First-principles data

## NiLaO3 (Pnma), (100) face, top layer O, then LaNiO
r2SCAN results
sphere-integrated magnetic moment of the topmost nickel atoms: 0.84 Bohr magnetons

## Mo2MgO5 (Cmcm), (100) face, top layer Mo2MgO5, then Mo2MgO5
r2SCAN+U results
sphere-integrated magnetic moment of the topmost molybdenum atoms: 0.98 Bohr magnetons

## antiperovskite SnMn3N, (110) face, top layer half a plane of Mn, then MnSnN
r2SCAN results
sphere-integrated magnetic moment of the topmost manganese atoms: 3.45 Bohr magnetons

## Co2Ni (Cmcm), (001) surface, ending in Co2Ni over Co2Ni
r2SCAN results
sphere-integrated magnetic moment of the topmost cobalt atoms: 2.01 Bohr magnetons
sphere-integrated magnetic moment of the topmost nickel atoms: 0.81 Bohr magnetons

## Sn2ZnGd (P4/nmm), (112) face, top layer Sn, then Gd2Zn2Sn2
r2SCAN results
sphere-integrated magnetic moment of the topmost gadolinium atoms: 7.15 Bohr magnetons

## Ga2FeZr6 (P-62m), (0001) face, top layer half a plane of Zr3Fe, then Zr3Ga2
r2SCAN results
sphere-integrated magnetic moment of the topmost iron atoms: 2.38 Bohr magnetons

## CuBaP2O7 (P-1), (010) face, top layer 2 O, then Cu
r2SCAN results
sphere-integrated magnetic moment of the topmost copper atoms: 0.70 Bohr magnetons

## CoMnB3 (Cmcm), (131) face, top layer CoB3, then Mn
r2SCAN results
sphere-integrated magnetic moment of the topmost cobalt atoms: 0.95 Bohr magnetons
sphere-integrated magnetic moment of the topmost manganese atoms: 2.92 Bohr magnetons

## V5Ge (Cmmm), (110) face, top layer half a plane of Ge, then V
r2SCAN results
sphere-integrated magnetic moment of the topmost vanadium atoms: 1.38 Bohr magnetons

## Fe2B2O5 (iron(II) pyroborate) (P-1), (01-1) face, top layer O, then Fe
r2SCAN+U results
sphere-integrated magnetic moment of the topmost iron atoms: 3.42 Bohr magnetons

## GaPd2U (Pnma), (110) face, top layer PdGa, then UPd
r2SCAN results
sphere-integrated magnetic moment of the topmost uranium atoms: 2.65 Bohr magnetons

## VHfO4 (C2/m), (001) face, top layer O, then O and HfV
r2SCAN+U results
sphere-integrated magnetic moment of the topmost vanadium atoms: 0.71 Bohr magnetons

## CoMgBaF6 (C2/c), (112) face, top layer 4 F, then MgCo
r2SCAN+U results
sphere-integrated magnetic moment of the topmost cobalt atoms: 2.57 Bohr magnetons

## GeV4Se8 (I-4m2), (110) face, top layer 2 Se, then 2 Se and 2 V
r2SCAN results
sphere-integrated magnetic moment of the topmost vanadium atoms: 1.64 Bohr magnetons

## CoB4O7 (cobalt tetraborate) (Cmcm), (110) face, top layer BO, then 3 O
r2SCAN+U results
sphere-integrated magnetic moment of the topmost cobalt atoms: 2.58 Bohr magnetons

## GdAuIn (P-62m), (10-10) surface, ending in Gd over Au
r2SCAN results
sphere-integrated magnetic moment of the topmost gadolinium atoms: 7.16 Bohr magnetons